First-principles data

[ωB97M-V//ωB97X-D3(BJ)] dissociation of gas-phase AlH(NCO)⁺ into Al(NCO)⁺ and H (remark: not checked against measurements): E_diss at 0 K = 3.46 eV
[HSE06 on r²SCAN+rVV10 geometries] HfO₂ (polar orthorhombic, No. 29) doped with Sc on 6.25% of cation sites and F on 3.12% of anion sites, zero stress, single Hf₃₀Sc₂O₆₂F₂ SQS, homogeneous polarization switching via the tetragonal phase (remark: not checked against measurements): barrier height for polarization switching = 83.1 meV per formula unit
[HSE06-D3//r²SCAN+rVV10] HfCp(NMe2)3 adsorbed on β-Si3N4(0001) with 6.0 NH2 and 6.0 NH per nm², adsorbed as the whole molecule, 0.67 per square nanometre (remark: not checked against measurements): ΔE_ads (negative means binding) = -0.86 eV
[B3LYP-D4/C-PCM] aqueous oxidation of the Si-Si bond of SiH(GeH3)(SiH3)-SiH3 (a cluster model of SiGe) by peracetic acid, 3 extra explicit waters, c(etchant) = 1 mol/L, oxidation in one step (remark: this method missed its lab check): free energy difference at 25 °C between the two points that fix the ωB97M-V barrier (upper minus lower) = 108.8 kJ mol⁻¹